Within GAM, V_Ga^0 (site 1 of 3) in In3Ga3Se5Te (P3m1) (48-atom supercell, referenced to the pure elements) (remark: doubtful: it includes the strain energy of another functional's geometry) is found to have a defect formation energy of 1.69 eV.

Within DFT-PBEsol, V_Mg^0 in Ca5MgGa2 (Fmmm) (32-atom supercell, referenced to the pure elements) is found to have a defect formation energy of 0.47 eV.

Within DFT-PBEsol, O_i^0 in Sc3InGaN5 (R3m) (40-atom supercell, referenced to the pure elements) is found to have a defect formation energy of 0.85 eV.

Within PET-OMat-S (machine-learned potential), V_Zn^0 (site 5 of 5) in Hg3Zn5S7Se (P3m1) (48-atom supercell, referenced to the pure elements) is found to have a defect formation energy of 3.41 eV.

Within DFT-PBEsol, a neutral Ba vacancy (18-fold site) in Ba3Ga5 (P63/mmc) (32-atom cell, Ga-rich) is found to have a defect formation energy of 0.25 eV.

Within DFT (r2SCAN), Te_i^0 in TeSe5 (C2) (Te-rich environment, 36 atoms per supercell) (remark: doubtful: it includes the strain energy of another functional's geometry) is found to have a defect formation energy of 2.80 eV.

Within DFT (r2SCAN), Zn_Na^0 in post-perovskite NaZnF3 (Cmcm) (30-atom supercell, referenced to the pure elements) is found to have a defect formation energy of 4.26 eV.

A neutral Se interstitial in LiHSe (Cc) (72-atom cell, from the pure elements) was studied in DFT (r2SCAN), where its defect formation energy equals 0.91 eV.

Within PET-OMAD-S (machine-learned potential), V_Ta^0 in TaNbIn (I4mm) (27-atom supercell, referenced to the pure elements) is found to have a defect formation energy of 1.60 eV.

Within DFT-PBEsol, Pu_Pt^0 in PuPt (Cmcm) (Pt-rich environment, 24 atoms per supercell) is found to have a defect formation energy of 3.76 eV.

Within MACE-MPA-0 (machine-learned potential), N_i^0 in Rh3Pt (Pm-3m) (Pt-rich environment, 32 atoms per supercell) is found to have a defect formation energy of 1.40 eV.

Within hybrid DFT (HSE06), Ag_Pt^0 in MgPtPdAg (Pmmm) (32-atom supercell, referenced to the pure elements) (remark: doubtful: it includes the strain energy of another functional's geometry) is found to have a defect formation energy of 0.38 eV.

Within hybrid DFT (HSE06), Y_Na^0 in NaYCoWO6 (P21) (40-atom supercell, referenced to the pure elements) (remark: doubtful: it includes the strain energy of another functional's geometry) is found to have a defect formation energy of -1.34 eV.

Within MS-PBEl, V_Pt^0 (site 5 of 5) in Pt5SSe8Te (P3m1) (45-atom supercell, referenced to the pure elements) (remark: doubtful: it includes the strain energy of another functional's geometry) is found to have a defect formation energy of 2.28 eV.

Within vdW-DF-C09, Ge_i^0 in Ir3PtGe4 (Pm) (32-atom supercell, referenced to the pure elements) (remark: doubtful: it includes the strain energy of another functional's geometry) is found to have a defect formation energy of 3.19 eV.

V_S^0 (next to 5 Pb and 1 Sn) in Pb3SnS4 (P21/m) (32-atom supercell, referenced to the pure elements) was studied in DFT-PBEsol, where its defect formation energy equals 2.11 eV.

Within vdW-DF3-opt1, a neutral Pt interstitial in HfPtSi (P21/m) (36-atom cell, from the pure elements) (remark: doubtful: it includes the strain energy of another functional's geometry) is found to have a defect formation energy of 3.53 eV.

A neutral Ti-on-Zr antisite (site 2 of 2) in Zr2Ti2CrN5 (R3m) (40-atom cell, from the pure elements) was studied in SevenNet-l3i5 (machine-learned potential), where its defect formation energy equals -0.37 eV.

Within AM05, V_Ge^0 in BaPdGe2 (R-3m) (52-atom supercell, referenced to the pure elements) (remark: doubtful: it includes the strain energy of another functional's geometry) is found to have a defect formation energy of 1.57 eV.

Within DFT (r2SCAN), a neutral Se vacancy (next to 3 Ca, 2 Mn and 1 Sn) in Ca2MnSnSe4 (P2/m) (32-atom cell, from the pure elements) is found to have a defect formation energy of 3.92 eV.

Within hybrid DFT (HSE06), a neutral Pt-on-Ag antisite in Pt7Ag (Fm-3m) (32-atom cell, Ag-rich) (remark: doubtful: it includes the strain energy of another functional's geometry) is found to have a defect formation energy of 0.54 eV.

Within DFT (r2SCAN), a neutral Cu-on-Ga antisite in MnCu2Ga (P4/mmm) (32-atom cell, from the pure elements) is found to have a defect formation energy of 0.58 eV.

K_Au^0 in KNa2Au3P2 (R-3m) (32-atom supercell, referenced to the pure elements) was studied in PET-OMat-S+D3(BJ) (machine-learned potential), where its defect formation energy equals 1.50 eV.

Within LAK, a neutral Sn-on-Bi antisite in Ba2SnBiO6 (Fm-3m) (40-atom cell, from the pure elements) (remark: doubtful: it includes the strain energy of another functional's geometry) is found to have a defect formation energy of -2.83 eV.

Within HSE06+D3(BJ), S_Hf^0 (site 1 of 2) in Hf2TaS3Se3 (P3m1) (36-atom supercell, referenced to the pure elements) (remark: doubtful: it includes the strain energy of another functional's geometry) is found to have a defect formation energy of 6.26 eV.

A neutral Al vacancy in AlPO4 (Cmcm) (48-atom cell, from the pure elements) was studied in r2SCAN+D4, where its defect formation energy equals 12.94 eV.

Within DFT (LDA), V_La^0 in La2Y3ScTe6 (P-1) (36-atom supercell, referenced to the pure elements) (remark: doubtful: it includes the strain energy of another functional's geometry) is found to have a defect formation energy of 1.45 eV.

V_La^0 in La2Zn7Ga (P-4m2) (30-atom supercell, referenced to the pure elements) was studied in rev-vdW-DF2 (remark: doubtful: it includes the strain energy of another functional's geometry), where its defect formation energy equals 3.69 eV.

V_As^0 (site 5 of 5) in In7GaAs5Sb3 (Pm) (32-atom supercell, referenced to the pure elements) was studied in PET-OMat-S (machine-learned potential) (remark: doubtful), where its defect formation energy equals 2.00 eV.

V_Mg^0 in MgLa2Ge2 (P4/mbm) (30-atom supercell, referenced to the pure elements) was studied in PET-OMat-S (machine-learned potential), where its defect formation energy equals 1.33 eV.

Within N12, V_Sb^0 (site 1 of 2) in B5PAs2Sb2 (Imm2) (50-atom supercell, referenced to the pure elements) (remark: doubtful: it includes the strain energy of another functional's geometry) is found to have a defect formation energy of 4.82 eV.

Within DFT-PBEsol, Sb_P^0 (site 2 of 3) in In7P3As3Sb (Imm2) (28-atom supercell, referenced to the pure elements) is found to have a defect formation energy of 0.43 eV.